[DFT-r2SCAN] rhombohedral Bi3Pd2Ba (space group R-3m), v_Ba⁰ defect, 24-atom supercell, referenced to the pure elements: formation energy = 3.72 eV
[MACE-MPA-0 (machine-learned potential)] trigonal VNb2HfN4 (space group P3m1), Va_Nb⁰ defect (site 1 of 2), 32-atom supercell, referenced to the pure elements: formation energy = 2.15 eV
[PET-OMAD-S (machine-learned potential)] trigonal MoNbTa4C3 (space group P3m1), v_Ta⁰ defect (site 1 of 4), 36-atom supercell, referenced to the pure elements: formation energy = 4.64 eV
[optB88-vdW] Pt4Pd5In4 (space group P-1), neutral Pd-on-Pt antisite (site 1 of 2), 26-atom cell, from the pure elements (remark: doubtful: it includes the strain energy of another functional's geometry): formation energy = -0.23 eV
[PET-OMat-S (machine-learned potential)] tetragonal SnPd2SrAs (space group P4/nmm), v_Sn⁰ defect, 30-atom supercell, referenced to the pure elements: formation energy = 1.85 eV
[DFT-HSE06] triclinic TaHf4VC6 (space group P1), Va_C⁰ defect (next to 4 Hf and 2 V), 36-atom supercell, referenced to the pure elements (remark: doubtful: it includes the strain energy of another functional's geometry): formation energy = 0.02 eV
[SevenNet-l3i5 (machine-learned potential)] HfCo2 (space group Fd-3m), neutral Co-on-Hf antisite, 24-atom cell, Hf-rich (remark: doubtful: the cells may differ in a second way, such as a distortion that only some of them made, so their differences needn't come from the stated change): formation energy = 1.73 eV
[DFT-HSE06] Cs2Pt3Te4 (space group Fmmm), neutral O interstitial, 36-atom cell, from the pure elements (remark: doubtful: it includes the strain energy of another functional's geometry): formation energy = -0.01 eV
[PET-OMat-S (machine-learned potential)] trigonal AlRuZr (space group P31m), v_Al⁰ defect, 27-atom supercell, referenced to the pure elements: formation energy = 2.48 eV
[DFT-PBEsol] orthorhombic TiZrAl4O10 (space group Amm2), v_O⁰ defect (next to 2 Al and 2 Zr), 48-atom supercell, referenced to the pure elements: formation energy = 6.14 eV
[MACE-MPA-0 (machine-learned potential)] trigonal Al2Ga2NP3 (space group P3m1), N_Al⁰ defect (next to 4 P), 32-atom supercell, referenced to the pure elements: formation energy = 3.86 eV
[DFT-PBEsol] tetragonal Ni3RhCa2Sb4 (space group P-4m2), Sb_Ca⁰ defect, 30-atom supercell, referenced to the pure elements: formation energy = 2.24 eV
[DFT-HSE06] triclinic CsH5P2O8 (space group P-1), v_O⁰ defect (site 8 of 8), 32-atom supercell, referenced to the pure elements: formation energy = 3.24 eV
[DFT-r2SCAN] orthorhombic Mo2WTa2 (space group Fmm2), Ta_W⁰ defect, 35-atom supercell, referenced to the pure elements: formation energy = -0.14 eV
[r2SCAN+D3(BJ)-ATM] tetragonal Mg2NaRbP2 (space group P4mm), v_Na⁰ defect, 24-atom supercell, referenced to the pure elements: formation energy = 1.88 eV
[DFT-HSE06] monoclinic Al2In5As6Sb (space group Cm), In_Al⁰ defect (next to 4 As), 28-atom supercell, referenced to the pure elements (remark: doubtful: it includes the strain energy of another functional's geometry): formation energy = 0.44 eV